Computed values

Mg2HgS3 in Fdd2, (010) surface, 6.1 Å film; HSE06; computed bandgap 3.28 eV
PbCd3S4 in Cm, (010) surface, 4.2 Å film; HSE06; computed bandgap 3.31 eV
LiCu2Ag2Zn4 in Immm, orthorhombic; HSE06; computed bandgap 0.00 eV
antiperovskite Sr3SnO; AM05; computed bandgap 0.00 eV
(100)-oriented ordered InP0.25As0.5Sb0.25 surface in I-42m, tetragonal, 9.2 Å film; r²SCAN; computed bandgap 0.00 eV
YCu4 in I4/mmm, tetragonal; HSE06; computed bandgap 0.00 eV
(010)-oriented Ti3Ir2NiIn2Al surface in Amm2, orthorhombic, 6.3 Å film; HSE06; computed bandgap 0.00 eV
Ag2CdGeSeTe3 in Cm, monoclinic; HSE06; computed bandgap 0.57 eV
Fe3Ir, (100)-oriented film, about 8 Å thick ({0001} on the underlying hexagonal axes), with Mn for the outermost Fe; HSE06; computed bandgap 0.00 eV
K2TlAgH4 in Imm2, orthorhombic; HSE06; computed bandgap 2.22 eV
(110)-oriented AgInSn3 surface in C2/m, monoclinic, 12.7 Å film; HSE06; computed bandgap 0.00 eV
V2MnBr6 in C2/m, sheet, 1 layer; LDA (remark: not the ground state; doubtful: the gap is so narrow that the bands may be crossed or inverted); computed bandgap 0.02 eV